We ran r2SCAN+rVV10//rev-vdW-DF2 on the reaction CH3CCH* → CH2CCH* + H* on Mo/Si-terminated tetragonal MoSi2(110) (remark: not checked against measurements) and found that its reaction energy with each species adsorbed separately is 0.61 eV.
We ran transition-state theory on r2SCAN+rVV10 on the reaction O-H* + InMe3 → O-InMe2* + CH4 (first ligand exchange) on OH- and H-covered GaAs(110), each outermost Ga bearing one OH and each outermost As one H (1.35 nm² simulation cell) (remark: this method missed its lab check on barriers) and found that its log10(rate/s⁻¹) per free site from the gas at 1 Torr, 100 °C is 4.4, its log10(rate/s⁻¹) per free site from the gas at 1 Torr, 200 °C is 3.2, its log10(rate/s⁻¹) per free site from the gas at 1 Torr, 300 °C is 2.4, its log10(rate/s⁻¹) per free site from the gas at 1 Torr, 400 °C is 1.8, its log10 k (s⁻¹) for barrier crossing from the adsorbed state, 100 °C is 4.7 and its log10 k (s⁻¹) for barrier crossing from the adsorbed state, 200 °C is 6.4.
When a H–F defect pair (H_i–F_O) in α-Al2O3 (μ_tot(q = -1) = 1 μB, μ_tot(q = -2) = 0 μB, q = -1 in a metastable atomic configuration) is calculated with DD-r2SCAN (remark: one charge is never the lowest (negative U); it has rearranged away from the named sites; such values missed their lab check), the E_rel (q = -1, from the q = -2 geometry) is 2.28 eV, the HR factor, q = -1, starting at the q = -2 geometry is 56, the effective phonon frequency ħΩ for charge state -1 in the -1/-2 configuration coordinate diagram is 36 meV, the E_rel (q = -2, from the q = -1 geometry) is 2.21 eV, the HR factor, q = -2, starting at the q = -1 geometry is 47 and the effective phonon frequency ħΩ for charge state -2 in the -1/-2 configuration coordinate diagram is 42 meV.
We ran ωB97M(2) with measured sublimation enthalpies and rev-vdW-DF2's formation energy of the solid on the reaction Ir(C2H4)2Cp(g) + 15/7 AlH(CH3)2(g) → IrAl(s) + 8/7 AlCp(g) + 2 C2H4(g) + 25/7 CH4(g) (remark: the same calculation in ωB97M-V missed its lab check) and found that its reaction enthalpy at 298 K is -2.86 eV.
We ran DFT-r2SCAN on oxygen vacancy with incorporated hydrogen near the interface between amorphous ZrO2 and the amorphous Al2O3 beneath it (1.9 Å into the a-Al2O3 from interface 1) (remark: one site in one model; includes a wider rearrangement of the stack; not checked against measurements) and found that its dissociation energy for release of a free H atom, defect charge q = +1 in both initial and final states is 4.25 eV and its hydrogen binding energy (positive when bound, relative to the free atom) for E_F at the bottom of the conduction band of amorphous ZrO2 is 2.71 eV.
We ran DFT-r2SCAN on an O atom (bonded to 2 In and 1 Ga; 3.14 Å from the defect) at interstitial H (charge +1; as a hydroxyl; nearest metals In at 2.5 Å, In at 2.7 Å, In at 2.8 Å, Zn at 2.9 Å and Zn at 3.1 Å) in amorphous In-Ga-Zn oxide (In:Ga:Zn = 2:1:3) (remark: such values missed their lab check; a learned potential made the glass) and found that its ¹⁷O QCC (C_Q) is 5.48 MHz and its EFG tensor asymmetry is 0.51.
When Zr(CH3CH(CH2)CH3)Cl3 adsorbed on Al-terminated D023-ZrAl3(110) is calculated with rev-vdW-DF2 (remark: this method missed its lab check), the energy of formation from Zr(s), CH4(g), HCl(g) and H2(g) is -4.02 eV.
We ran r2SCAN with semicore states on an O atom (bonded to 1 In and 2 Ga at 1.85 to 2.26 Å) in In-Ga-O in the amorphous phase (In:Ga at. ratio 1:2) (pristine, quenched model 3) (remark: such values missed their lab check; a learned potential made the glass) and found that its ¹⁷O QCC (C_Q) is 6.03 MHz.
We ran LAK on r2SCAN geometries on an O atom (bonded to 2 In and 1 Ga; 3.06 Å from the defect) at an O vacancy (charge +2; the missing O was bonded to 3 Ga; nearest metals Ga at 2.0 Å, Ga at 2.2 Å, Ga at 2.3 Å, Ga at 3.2 Å and In at 3.5 Å) in In-Ga-O in the amorphous phase (In:Ga at. ratio 1:1) (remark: such values missed their lab check; a learned potential made the glass) and found that its ¹⁷O QCC (C_Q) is 4.06 MHz.
We ran r2SCAN ΔSCF on r2SCAN+rVV10 geometries on a C atom (in C12H10Co2O6; bonded to O and Co; one of 5 alike) of reacted dicobalt hexacarbonyl tert-butylacetylene (rearranged) on Mo(110)-(2×1) with 0.5 ML of O in threefold hollow sites (areal coverage of 0.55 per square nanometer) (remark: its lab check passed, but had no case like this; other products may be lower) and found that its C 1s core-level binding energy (CLBE, Fermi-level reference, aligned to one measured peak) is 286.71 eV.
When polar orthorhombic (Pca21) ZrO2 with Ca on 3.12% of the cation sites and W on 3.12% of the cation sites (stress-free, one quasi-random Zr30CaWO64 cell, uniform polarization reversal through the tetragonal structure) is calculated with DFT-r2SCAN (remark: the same calculation in r2SCAN+rVV10 missed its lab check; real films switch at far lower fields), the ideal coercive field from the steepest point of the switching energy profile, forward is 8.6 MV/cm and the E_c,int from the path's maximum slope, backward direction is 6.6 MV/cm.
When an ordered monolayer of the sulfonic acid C8H18O3S (R-SO3H → RSO3* + H*, R = octyl, H* on a surface anion) on clean hexagonal La2O3(0001) slab (3.74 molecules per square nanometre, with 2 in the computational cell) is calculated with BEEF-vdW on rev-vdW-DF2 geometries (remark: not checked against measurements; includes a rearrangement of the surface), the ΔE_rxn per molecule (vs uncoated surface + gas, negative if favourable) is -2.72 eV.
When a PtSSe (S-Pt-Se from the bottom) on PtSe2 bilayer sliding from AbC AbC to AbC BcA stacking (stacking order: bottom → top, anions: uppercase, in-plane lattices: strained to match) is calculated with r2SCAN+rVV10 (remark: not checked against measurements), the interlayer binding energy (AbC AbC stacking) is 21.43 meV/Å², the sliding barrier out of AbC AbC stacking is 42.53 meV per unit cell, the sliding energy barrier per unit area, starting from AbC AbC stacking is 3.694 meV/Å², the ΔE_slide out of AbC BcA stacking is 11.47 meV per unit cell and the peak interlayer shear stress out of AbC AbC stacking is 869 MPa.
We ran PBEsol on r2SCAN geometries on Fe migration by the vacancy mechanism in ZrN (Fm-3m) (on N's site, paired with a vacancy of N) (remark: not checked against measurements; activation energies built on it missed their lab check) and found that its migration barrier in all three dimensions is 2.70 eV and its maximum saddle-point energy of the dopant-moving jumps, with the lowest dopant–vacancy pair as zero is 1.92 eV.
When the gas-phase protolysis Al(C2H5)(NH2)2 + NH3 → Al(NH2)3 + C2H6 is calculated with transition-state theory with Eckart tunneling on ωB97M-V//ωB97X-D3(BJ) (remark: this method missed its lab check on rates), the log10 k at 100 °C (high-pressure limit, k in cm³ molecule⁻¹ s⁻¹) is -19.4, the log10 k at 200 °C (high-pressure limit, k in cm³ molecule⁻¹ s⁻¹) is -18.2, the log10 k at 300 °C (high-pressure limit, k in cm³ molecule⁻¹ s⁻¹) is -17.3 and the log10 k at 400 °C (high-pressure limit, k in cm³ molecule⁻¹ s⁻¹) is -16.6.
When an O atom (bonded to 2 Ga and 1 Zn; to 2 Ga and 2 Zn without the defect; 2.25 Å from the defect) at an O vacancy holding one H (charge -1; as H on metal; the missing O was bonded to 2 Ga and 2 Zn; nearest metals Ga at 1.8 Å, Zn at 2.2 Å, Ga at 2.4 Å, Zn at 3.3 Å and Ga at 3.6 Å) in a-In–Ga–Zn–O with cation ratio In:Ga:Zn = 1:3:2 is calculated with HSE06 on r2SCAN geometries (remark: such values missed their lab check; a learned potential made the glass; metals trap two of the electrons, and in HSE06 such forms are almost never as stable as charge +1), the ¹⁷O QCC (C_Q) is 5.93 MHz.
When the reaction Al(N(CH3)2)3* → Al(N(CH3)2)2* + N(CH3)2* on Al-terminated RuAl(100) precovered with 1.9 (EtCp) per nm² (1.61 nm² cell) is calculated with rev-vdW-DF2 (remark: this method missed its lab check on clean surfaces' barriers; the layer has a lower arrangement that the search missed; the layer rearranges into a higher form than its reference, and a lower one may exist; the search may have missed a lower arrangement of the layer), the energy of the activated complex relative to the reactant in the gas phase is -1.36 eV and the coverage-induced shift of the transition-state energy from its clean-surface value, both relative to the gas phase is 0.80 eV.
When a vacuum-separated Hf0.5Zr0.5O2 (011) slab containing 8 cation planes and constructed from the non-centrosymmetric orthorhombic structure (space group Pca2_1) (3 H2O adsorbed per side and 1 H⁺ moved to the negative side from the positive side for every 37 Å², alternately stacked Hf and Zr planes, polar direction parallel to c) is calculated with r2SCAN on r2SCAN+rVV10 geometries (remark: not checked against measurements; the bare film is only metastable), the H2O uptake energy per cell with respect to the clean slab (negative values favor uptake) is -9.114 eV.
When a Li–Ga defect pair (Li_Mg–Ga_Mg) in MgO (Fm-3m, no. 225) (charge +1, spin 1/2, about Cs symmetry, nucleus: O with 6 Mg at 2.07 to 2.13 Å, 2.94 Å from the atom with the most spin, mean of 2 alike) is calculated with DD-PBE0 on HSE06 geometries (remark: HSE06, which gave the structure, may spread the hole too far), the isotropic ¹⁷O HFCC is -1.76 MHz, the ¹⁷O anisotropic hfi parameter (A∥ − a)/2 is -4.21 MHz, the C_Q(¹⁷O) is -0.63 MHz and the spin-up minus spin-down electron count in the atom's Voronoi cell is 0.022 electrons.
When WO2Cl2 adsorbed on the H-precovered (7.2 nm⁻²), Si-terminated (112) surface of tetragonal WSi2 (periodic surface cell of 1.24 square nanometres) is calculated with r2SCAN+rVV10//rev-vdW-DF2 (remark: the same calculation in rev-vdW-DF2 missed its lab check on clean surfaces; the layer rearranges into a higher form than its reference, and a lower one may exist; it may split as it lands), the ΔΔE_ads vs. clean surface (positive = weaker binding) is 0.19 eV.
When the reaction CH3(g) + H* → CH4(g) (abstraction by a radical) at a surface Ge atom next to Si on H-covered Si(001)-2×1 (2.36 nm² cell) is calculated with rev-vdW-DF2//r2SCAN+rVV10 (remark: r2SCAN+rVV10 missed its lab check on barriers), the transition-state energy above the adsorbed reactants is -0.02 eV, the E_TS relative to the separated reactants is -0.16 eV, the reverse activation energy relative to the adsorbed products is 1.60 eV and the effective barrier with desorption included (largest climb from any state to a later one along the reaction path) is 0.14 eV.
We ran RPBE on rescaled r2SCAN geometries on an isolated 0.57 nm thick (001) slab of TaP (I41md, no. 109) (non-symmetric slab, 4 layers of atoms, tantalum-terminated upper face decorated with ordered nitrogen adatoms at an areal density of 9 nm⁻²) and found that its N(E_F) per atom of the conductor is 0.935 states/(eV atom).
When Ru substituting for Cu at the Σ5 (310)[001] symmetric tilt grain boundary in fcc Cu (one Ru atom per 0.20 nm² of boundary, pulled along its normal at 0 K with the lateral lattice held, 40-site bicrystal 3.6 Å across at its narrowest with boundaries 12 Å apart) is calculated with DFT-r2SCAN, the largest atomic magnetic moment (at the highest normal stress) is 1.9 μB.
We ran r2SCAN with half a core hole on the mean spectrum of 8 random O atoms in amorphous In-Ga oxide (In:Ga = 1:5) (defect-free, quenched sample 3, 1 eV broadening, energy scale calibrated to ZnO's measured peak) (remark: such values missed their lab check; a learned potential made the glass) and found that its O K-edge onset energy (σ = 0.25 Mb) is 532.67 eV, its spectral centroid E_c of the oxygen K-edge absorption in the range 528 to 548 eV is 539.20 eV, its X-ray absorption peak energy E_p (O K edge, 1st of 2 peaks) is 535.0 eV and its O K-edge photoabsorption peak location (no. 2 of 2) is 539.5 eV.